First-principles data

## LiTaO3 in R3c, LiNbO3-type structure, in shear on (0001) along [-1100], other stresses relaxed
r²SCAN results
shear modulus (at small strain): 99 GPa

## V_O defect in amorphous In-Ga-Zn oxide, In/Ga/Zn = 2/3/1, sample #3, 174 atoms
HISS + transition-state theory with r2SCAN prefactors results
remark: a learned potential made the glass; not checked against measurements
log10 of the defect's diffusivity in cm²/s (at 100 °C, Fermi level at the conduction band minimum, with trapping at charge 0): -29.3
log10 of the defect's diffusivity in cm²/s (at 200 °C, Fermi level at the conduction band minimum, with trapping at charge 0): -23.1
log10 of the defect's diffusivity in cm²/s (at 300 °C, Fermi level at the conduction band minimum, with trapping at charge 0): -19.1
log10 of the defect's diffusivity in cm²/s (at 400 °C, Fermi level at the conduction band minimum, with trapping at charge 0): -16.3

## acidic Si–O hydrolysis (cluster: Si(OSiH3)F2-OSiH3, model for: SiO2, etchant: aq. H3O⁺), extra explicit waters: 3, etchant: 1 M, mechanism: associative
LC-ωPBE-D3(BJ)/SMD//B3LYP-D4 results
remark: this method missed its lab check; the change with temperature is unreliable; probably too high, as the hydronium must stay beside the bond
log10 of the Eyring rate per bond in s⁻¹ (80 °C, 1 mol/L of etchant): -1.0
log10 of the Eyring rate per bond in s⁻¹ (160 °C, 1 mol/L of etchant): -0.5

## oxygen-deficient Mg-doped rutile TiO2 (1 Ti-site Mg and 1 O vacancy in 8 f.u.), most stable configuration found, (101)-oriented film pseudomorphic on IrO2, P1 symmetry
GGA-PBEsol results
remark: not checked against measurements; for one orientation of the dopants
lowest zone-center optical phonon (23-atom cell, no LO-TO splitting): 43 cm-1
highest zone-center optical phonon (23-atom cell, no LO-TO splitting): 848 cm-1